Simulation summary

ScBi3O6 (P21/c), (010) surface, 9.2 Å film
functional: SevenNet-l3i5 (machine-learned potential)
surface formation energy: 0.42 J m⁻²

Al3 Y3 Zn2(010) surface (Cmcm), 10.5 Å film
functional: r²SCAN
computed band gap: 0.00 eV

Pb7 S6 Se1 (R-3), neutral S antisite on the Pb site (S$_{\mathrm{Pb}}$) (next to 5 S and 1 Se), 28-atom cell, from the pure elements
functional: PBEsol
remark: doubtful
ΔE$_{f}$: 2.27 eV

In4Al4N2As3P3 (Cm)
functional: r²SCAN
ΔH$_{mix}$ relative to In$_{2}$Al$_{2}$NAs$_{3}$ (Amm2) and In$_{2}$Al$_{2}$NP$_{3}$ (Amm2): 6.917 meV atom⁻¹

Cu1 Sn1 Ti2 (P4/mmm), Pd atom occupying a Cu lattice site (Pd$_{\mathrm{Cu}}$), 1 in 8
functional: PBEsol
substitutional energy: -0.89 eV

CaGe2 (P-3m1), Sr substituting for Ca (7-fold site), 1 in 12
functional: PET-OMat-S (machine-learned potential)
substitutional energy: 0.01 eV

Ge1 Nb4 Si3 W2 (Amm2)
functional: HSE06
mean atomic volume: 15.3 Å³ per atom

Co2 Nb1 Sb2 Sc1 (Pmn2$_{1}$)
functional: PET-OMat-S (machine-learned potential)
bulk modulus B: 134 GPa